Computed values

Task: estimate the r2SCAN+rVV10, averaged at 300 K result for tetragonal Al₂Ca₃O₆ [I4/mmm, #139].
Answer: average hole effective mass 1.06 m0